First-principles data

When a surface Ta atom (bonded to H and 5 N; 0.7 Å below the adsorbate-free surface's top heavy atom; one of 2 alike) beside intact adsorbed SiH2(NEt2)2 on bare cubic TaN(100), distorted (coverage 0.65 per nm²) is calculated with RPBE ΔSCF on r2SCAN+rVV10 geometries (remark: its lab check passed, but had no case like this; the thin slab distorts; the surface is metastable, as it has a lower form; the slab is probably too thin, so it may be 0.4 eV off; its calibration, in a metal, may not carry over), the Ta 4f7/2 binding energy (referenced to the Fermi level, calibrated to one measured line) is 23.60 eV.